DFT results

At the DFT (r2SCAN) level, a pair made of a Ca substitutional on Ga and a Be interstitial defect (Ca_Ga–Be_i) in wurtzite GaN (charge +1, C1 but nearly Cs symmetry, local vibrational mode: the 5th highest of 9 found about its light atoms, in a phonon gap) (remark: further local modes may be missing) shows a fraction of the mode's kinetic energy on a nearby N atom (3rd largest contribution among 3 such atoms) of 0.07.
According to DFT (r2SCAN), the N self-interstitial (N_i) in wurtzite AlN (charge -1, Cs symmetry, local vibrational mode: the only one, an asymmetric N-N-Al stretch) has a fraction of the mode's kinetic energy localized on the defect's N atom of 0.54, a mode kinetic energy fraction on N at 1.51 Å from the defect's N of 0.36, a mode kinetic energy fraction on Al at 1.75 Å from the defect's N of 0.06 and a tilt of the defect N atom's oscillation direction away from the c-axis of 63 degrees.
At the DFT (r2SCAN) level, B on Ga's site next to a vacancy of As in zinc-blende GaAs [F-43m] (charge +3, C3v symmetry, local vibrational mode: the highest of 2, 2-fold degenerate) shows a fraction of the mode's kinetic energy localized on the defect's B atom of 0.93, a fractional contribution to the mode's kinetic energy from the largest contributor of 3 arsenic atoms 2.06 Å from the defect's boron of 0.02, a fraction of the mode's kinetic energy on an As atom 2.06 Å from the defect's B (2nd largest fraction among 3 such atoms) of 0.02 and a mode kinetic energy fraction on As at 2.06 Å from the defect B atom (3rd highest value among 3 such neighbors) of 0.02.
At the DFT (r2SCAN) level, B on C's site next to B on Si's site in 4H-SiC [P63mc] (4H polytype, charge 0, Cs symmetry, local vibrational mode: the 2nd highest of 2, mostly of atoms other than the defect's B and B, in a phonon gap) shows a fraction of the mode's kinetic energy on a C atom 1.64 Å from the defect's B atom (larger fraction of 2 such atoms) of 0.37, a fraction of the mode's kinetic energy on a C atom 1.64 Å from the defect's B atom (smaller fraction of 2 such atoms) of 0.25 and a kinetic energy distribution (KED) fraction of the mode for the defect B nearest C of 0.09.